{"formula": "tetragonal (P42/nmc) ZrO2 with Al on 6.25% of the cation sites and W on 3.12% of the cation sites", "case": "stress-free, one quasi-random Zr29Al2WO64 cell", "xc": "r2SCAN+rVV10", "remark": "the tetragonal cell is distorted, and is tetragonal only on average", "mean Bader charge of Al [e]": 2.58}
{"formula": "layered hexagonal (held flat) AlN with Li on 8.33% of the cation sites and Ti on 16.7% of the cation sites", "case": "stress-free, one quasi-random Al36Ti8Li4N48 cell", "xc": "r2SCAN+rVV10", "mean Bader charge of Al [e]": 2.52, "mean Bader charge of Ti [e]": 2.06, "mean Bader charge of Li [e]": 0.87, "mean Bader charge of N [e]": -2.31}